At the HSE06 ΔSCF on r²SCAN+rVV10 geometries level, an N atom (in C6H19BHfN3O2; bonded to 2 C and Hf; one of 3 alike) of the adsorbed product of the step B-O-H* + Hf(NMe2)4 → B-O-Hf(NMe2)3* + HNMe2 (earlier: BCl3 binds at O-H and loses Cl as HCl, then H2O replaces the grafted group's Cl with OH, releasing HCl (twice)) on α-cristobalite SiO2(101) slab with single (Q3) silanols at a coverage of 4.9 nm⁻² (adsorbed at an areal density of 0.61/nm²) (remark: not checked against measurements; the product may have lower forms) shows a shift of the nitrogen 1s binding energy from that of nitrogen bonded to 2 C and one Hf in tetrakis(dimethylamino)hafnium vapour of -0.03 eV.